Computed values

formula & system & functional & remark & BE(C 1s) relative to E_vac of the surface prior to adsorption (single-line experimental calibration) [eV] \\
\hline
α-cristobalite SiO2(101) with 4.9 single silanols per nm² & C atom (in a molecule with no bond to the surface; bonded to 3 H and N; one of 8 alike) of intact adsorbed Zr(NMe2)4, coverage 0.61 per nm² & HSE06 ΔSCF on r2SCAN+rVV10 geometries & its lab check passed, but had no case like this; at best metastable, as a reacted form is lower & 291.32 \\
bare monoclinic HfO2(-111) & C atom (bonded to 3 H and C; 2.1 Å above the adsorbate-free surface's top heavy atom; one of 2 alike) of intact adsorbed SiH3(NiPr2), coverage 0.76 per nm² & PBEsol ΔSCF on r2SCAN+rVV10 geometries & its lab check passed, but had no case like this; at best metastable, as a reacted form is lower & 289.95 \\